DFT results

Crystal & Space group & Method & ∂Eg/∂p [meV/GPa] & Calculated V(dE_g/dV) [eV] & Incompressibility K [GPa] \\
\hline
Ba(NH2)2 & I4_1/amd, no. 141 & r2SCAN meta-GGA & 58.6 & -1.10 & 18.8 \\